Simulation summary

| Crystal | Case | Method | Remark | Result |
|---|---|---|---|---|
| amorphous SiO2 with a surface OH density of 4.1 nm⁻² | reaction O-H* + Si2H6 → O-SiH2(SiH3)* + H2 (first ligand exchange), periodic cell with a 1.45 nm² cross section | HSE06-D3(BJ)//r2SCAN+rVV10 with a ωB97M-V cluster correction | not checked against measurements; one patch of a glass that a learned potential made | E_ads before reaction (negative = bound) -0.63 eV; energy of reaction ΔEr (reactants and products both separated) -1.08 eV; ΔE_rxn from separated reactants to products still adsorbed on the surface -1.13 eV; desorption energy E_des of the gaseous product 0.05 eV |
| Si(111) terminated with one H per outermost Si atom | etch step (*Si)3SiH + H2O2(g) → (*Si)2SiH(OH) + *Si(OH) (H2O2 breaking the Si-Si back bond), lateral cell area of 1.15 nm² | HSE06-D3(BJ)//r2SCAN+rVV10 | not checked against measurements | reactant adsorption energy before reaction (negative means binding) -0.17 eV; ΔE from the separated reactants to the product -3.37 eV |
| H-terminated Ge(001)-(2×1) except at the reaction site | reaction SiCl4(g) → SiCl3* + Cl* (dissociative adsorption) at the two atoms of one dimer (bare Ge and bare Ge), 2.56 nm² slab cell | r2SCAN+rVV10 | not checked against measurements | reactant adsorption energy (negative if bound) -0.43 eV; ΔE_rxn from the separated reactants to the product -1.79 eV |